Computed values

AlCuW(0001) slab (space group P3₁12, no. 151), 6.4 Å film | r²SCAN | mean NN distance 2.593 Å | extent of the slab's atomic coordinates along the surface normal 4.650 Å | minimum atomic pair distance r_min 2.485 Å
Sb2SeTe2 (space group P-1), Cl substituting for Se (6-fold site), 1 in 6 | SG4 (remark: doubtful: it includes the strain energy of another functional's geometry) | ΔE_sub 0.10 eV
PdPt₂Si₄ (space group R3̄m, no. 166), Pt-site Ir (Ir_{Pt}), 1 in 8 | r2SCAN+SOC (remark: doubtful: it includes the strain energy of another functional's geometry) | ΔE_sub -0.12 eV
PtLaMg₂ (space group Cmcm, no. 63) | PET-OMAD-S (machine-learned potential) | Hill shear modulus 27.50 GPa | modulus of elasticity (Hill average) 71.69 GPa | isotropic Poisson ratio (VRH) 0.304 | longitudinal wave speed cL in a polycrystal 3.757 km s⁻¹ | transverse wave speed cT in a polycrystalline solid 1.995 km s⁻¹ | Debye temperature ΘD from the average sound velocity 233.4 K